DFT results

Formula  Symmetry  System  Functional  Remark  Result
rhombohedral Ti₄Ag  No. 166  -  GGA-PBEsol  -  B_0 115 GPa
tetragonal Ca₂TeSO₈  No. 115  -  HSE06+BSE  -  E_b (lowest direct exciton) 3.429 eV; photon energy of the first optically allowed exciton resonance 2.915 eV
orthorhombic Be₃MgSeTe₃  No. 38  -  HSE  -  formation energy from the elements -0.57 eV atom⁻¹
rhombohedral AlCu₄Ni₂  No. 160  -  HSE03  -  DOS within ~0.2 eV of E_F 0.294 states/eV per atom; largest atomic spin magnetic moment 1.087 μB
Mg2GdAg  I4/mmm  -  HSE  -  calculated band gap E_g 0.00 eV
AsAlNSb  P3m1  on the lattice of InAlNSb  r²SCAN  doubtful  Fermi-surface average of v_F 7.464 10⁵ m/s
tetragonal rutile VO₂  -  spins up-up-down-down  r²SCAN  -  largest atomic spin magnetic moment 0.975 μB; energy relative to the ferromagnetically initialized solution 93.27 meV per V atom
Hf6PdSn  P3  -  PET-OMAD-S (machine-learned potential)  -  G_VRH 49.10 GPa; Hill-averaged Young's modulus 128.8 GPa; elastic tensor component C11 175.7 GPa; elastic tensor component C12 77.04 GPa; elastic tensor component C13 88.49 GPa; elastic tensor component C33 165.3 GPa
Ca4TiN4  P-1  -3% uniaxial strain along [001]  HSE  -  calculated band gap E_g 2.54 eV
rhombohedral Pt₇Mo₆  No. 166  on the lattice of Ta6Pt7  AM05  -  calculated band gap E_g 0.00 eV
tetragonal Ti₄CaBa₃O₁₀  No. 139  on the lattice of Ba3EuTi4O10  rMS-RPBEl  doubtful: the cells may be in different spin or electronic states, so their differences needn't come from the stated change  DOS within ~0.4 eV of E_F 0.343 states/eV per atom
orthorhombic Pt₂LaP  No. 65  -  r²SCAN  -  volume per atom 19.6 Å^3/atom
tetragonal MoTa₈  No. 139  -  HSE  -  DOS within ~0.2 eV of E_F 0.943 states/eV per atom
trigonal Hg₅Pb₃S₈  No. 156  -  r²SCAN  -  conduction-band effective mass 0.12 mₑ
tetragonal Tl₃Co₂Mn  No. 123  -  rVV10  -  net spin moment 0.88 μ_B/atom
monoclinic Ru₂GeSi  No. 4  -  vdW-DF  -  volume per atom 14.8 Å^3/atom
W2Nb3C5  R-3m  -  TM  -  DOS within ~0.2 eV of E_F 0.408 states/eV per atom
rhombohedral Ni₃Pt₄  No. 146  spins ferromagnetic  BLYP  -  net spin moment 0.49 μ_B/atom
γ-Ta₂Ba₄O₉  No. 176  -1.2% uniaxial strain along [1-100]  HSE  -  calculated band gap E_g 5.57 eV
tetragonal PdNi₁₁V₂Ca₂  No. 139  at 6 GPa  r²SCAN  -  calculated band gap E_g 0.00 eV
rhombohedral RhRbSe₂  No. 166  -  PET-OMat-S (machine-learned potential)  -  elastic tensor component C44 24.49 GPa; Poisson's ratio (Voigt–Reuss–Hill average) 0.270; longitudinal acoustic velocity (polycrystalline average) 3.827 km/s; polycrystalline transverse sound velocity 2.147 km/s; Debye temperature from elastic wave velocities 244.4 K
orthorhombic Ni₂TiZrGe₂  No. 31  -  SevenNet-0 (machine-learned potential)  -  G_VRH 40.46 GPa; Hill-averaged Young's modulus 111.5 GPa; Poisson's ratio (Voigt–Reuss–Hill average) 0.378; longitudinal acoustic velocity (polycrystalline average) 5.263 km/s; polycrystalline transverse sound velocity 2.333 km/s; Debye temperature from elastic wave velocities 318.1 K
tetragonal PdNiSi  No. 129  -  r²SCAN  -  density 7.775 g cm⁻³; mean nearest-neighbour distance 2.351 Å; a 3.923 Å; lattice parameter c 5.362 Å; ⟨d_NN⟩ (Ni site, 4-fold coordination) 2.294 Å
triclinic C₁₇H₁₀FN₃O₂  No. 2  at 3 GPa  rVV10  without LO-TO splitting  highest Γ-point phonon frequency 3214 cm⁻¹